DFT results

When the band of the antisymmetric C-H stretch of CH3 bonded to N (the 3rd highest in wavenumber of 3 such; one mode per cell) at the reacting site after the step Ta(NMe2)5 → Ta(NMe2)4* + NMe2* on clean Ru(0001) (1.0 nm² cell) is calculated with r²SCAN+rVV10 (remark: the product may have lower forms), the mean length of the bonds involved in the stretch is 1.105 Å and the longitudinal interatomic force constant (Cartesian IFC) of the bond is 26.3 eV/Å².